Computed values

We ran rev-vdW-DF2 on Zn(acac) adsorbed on Rh(111) (acac: acetylacetonate) and found that its nearest surface Rh distance from adsorbate Zn is 2.53 Å, its nearest surface Rh distance from adsorbate C is 2.18 Å, its nearest surface Rh distance from adsorbate O is 2.10 Å, its maximum C–C bond distance in the adsorbate is 1.52 Å, its maximum Zn–O bond distance in the adsorbate is 2.25 Å and its maximum C–O bond distance in the adsorbate is 1.37 Å.